compound  space group  case  theory  remark  result
Cu2O(100) with 5.6×10¹⁴ cm⁻² bridging OH (copper native oxide model)  -  reaction O-H* + Mo(C6H6)2 → O-Mo(C6H6)(C6H6·H)*, 1.43 nm² supercell, gas pressure 10 Pa  transition-state theory on HSE06-D3(BJ)//r2SCAN+rVV10  r2SCAN+rVV10 missed its lab check on sticking probabilities; a lower path may exist; a structure isn't fully relaxed; the product can fall back, so it assumes a further step that takes 1 s; with estimated vibrations  log10 of the net rate per site in s⁻¹ at 150 °C, ignoring competing reactions -14.5; log10 of the net rate per site in s⁻¹ at 250 °C, ignoring competing reactions -14.0; log10 of the net rate per site in s⁻¹ at 350 °C, ignoring competing reactions -13.7; log10 of the net rate per site in s⁻¹ at 450 °C, ignoring competing reactions -13.5
In-Ga-O in the amorphous phase (In:Ga at. ratio 1:5)  -  O atom (bonded to 3 Ga; 2.90 Å from the defect) at an O vacancy (charge +2; the missing O was bonded to 1 In and 2 Ga; nearest metals Ga at 2.0 Å, In at 2.4 Å, Ga at 2.5 Å, Ga at 3.4 Å and Ga at 3.7 Å)  r2SCAN  not checked against measurements; a learned potential made the glass; the structure isn't a minimum in HSE06; includes a lasting rearrangement of the glass; without the cell's charged background, about 0.2 eV higher per unit of positive charge; with the core hole its sign may differ  initial-state O 1s core-level shift (CLS) from the mean O binding energy in the defect-free film -0.01 eV; O 1s binding energy shift in the initial-state approximation, relative to the same atom without the defect 0.23 eV
a-Si:H (10% H, H12Si108 cell)  -  one Ar atom, limiting constriction of one cell, ring size 12 (all Si), centered 2.18 Å from the closest atom of the pristine network, d_min(Ar–Si) = 2.61 Å  rev-vdW-DF2 on r2SCAN+rVV10 geometries  not checked against measurements; a learned potential made the glass  permeation barrier (highest point on the lowest-barrier path through the glass, relative to the free gas) 4.86 eV; migration barrier from the lowest-energy site to the highest saddle point on the most favorable path through the glass 4.75 eV
SiHI(ads) → SiI(ads) + H(ads) on Si-terminated tetragonal WSi2(112)  -  -  r2SCAN+rVV10//rev-vdW-DF2  the same calculation in rev-vdW-DF2 missed its lab check; the barrier may be too low, as DFT didn't follow the whole path  E_a from the adsorbed reactant 0.65 eV
splitting of the Si–Si bond of the Si model cluster Si(SiH3)F2-SiH3 by HF acting with HCl under aqueous conditions  -  3 additional explicit water molecules, 1 M preassociated etchant, associative pathway  DLPNO-CCSD(T)/CBS//B3LYP-D4 plus ωB97M-V/SMD solvation  this method missed its lab check  largest free energy barrier at 25 °C measured from the reactants or any preceding minimum 112.8 kJ/mol; per-bond log10 TST rate (rate in s⁻¹) for 1 M preassociated etchant at T = 25 °C -7.0
gas-phase reaction SbH2(OH) → SbH + H2O  -  -  PBE0-D3(BJ)  not checked against measurements  ΔrH(298 K) 83.7 kJ/mol; ΔS of reaction at T = 298 K and p = 1 bar 126 J/(mol K)
gaseous MoOCl(OMe)⁻  -  doublet, anion of: chloro(methoxo)oxomolybdenum  r2SCAN-D4//ωB97X-D3(BJ)  -  E_elec(S = 3/2) − E_elec(S = 1/2) 0.14 eV
gas-phase dissociation ZrF4(NCMe) → ZrF3(NCMe) + F  -  NCMe: acetonitrile  ωB97M-V//ωB97X-D3(BJ)  not checked against measurements  bond strength (BDE, 0 K) 6.74 eV
zinc blende Al0.75Sc0.25N with Zr on 12.5% of the cation sites and compensating vacancies on 4.17% of the cation sites  -  stress-free, one quasi-random Al28Sc12Zr6N48 cell  HSE06 on r2SCAN+rVV10 geometries  not checked against measurements  total energy relative to the wurtzite structure 161.3 meV per formula unit
single N atom adsorbed on clean ZrN(100)  -  -  transition-state theory on r2SCAN+rVV10  this method missed its lab check on barriers; the program warned about an electronic state; the prefactor is assumed, and may be tenfold off  hopping rate per path in the easiest direction at 25 °C 22 s⁻¹; hopping rate per path in the easiest direction at 100 °C 5400 s⁻¹; hopping rate per path in the easiest direction at 250 °C 3.2e+06 s⁻¹; hopping rate per path in the easiest direction at 400 °C 1.2e+08 s⁻¹
ScAl7N8  #8  Y substituting for Sc, alloy with an ordered atomic arrangement  r2SCAN  -  net atomic charge of Y from Bader analysis, defect charge state 0 1.95 e
a-Si3N4 with 4.3 NH2/nm² and 4.3 NH/nm²  -  bis(ethylcyclopentadienyl)ruthenium adsorbed on a full inhibitor layer of 1,2,4-triazole (bound by triazole + NH2* → C2H2N3* + NH3; 3.4 per nm²), less one molecule per cell,, 1.16 nm² supercell, gas pressure 10 Pa  transition-state theory on r2SCAN+rVV10  not checked against measurements; one patch of a glass that a learned potential made; the slab has a lower form; with estimated vibrations  log10 of the fractional coverage of physisorbed or chemisorbed intact molecules in equilibrium with the gas at 250 °C, not counting reactions -4.4